Simulation summary

With PBE0-D3(BJ)//ωB97X-D3(BJ), we obtain for the gas-phase dissociative electron attachment e⁻ + Sn(acac) → Sn + acac⁻ (acac: acetylacetonato) (remark: not checked against measurements; an atom's spin-orbit lowering may be too small) a thermodynamic threshold energy at 0 K of 0.86 eV.

Calculations on the gas-phase dissociative electron attachment e⁻ + HfMeF2 → HfF2⁻ + CH3 with ωB97M-V//ωB97X-D3(BJ) (remark: not checked against measurements) yield a thermodynamic threshold energy at 0 K of 2.15 eV.